formula & symmetry & case & theory & remark & shortest iodine-aluminum distance [Å] & shortest iodine-iridium distance [Å] & distance from I to the nearest ideal Al lattice site (vacant) [Å] & iodine hopping distance [Å] \\
\hline
cubic AlIr & Pm-3m, cubic & I diffusing interstitially, at the highest saddle for diffusion in three dimensions, I next to 3 Al and 5 Ir, host Al displaced off the lattice sites & r²SCAN & the real crystal is probably full of vacancies, unlike this ideal one & 2.28 & 2.36 & 0.98 & 1.76 \\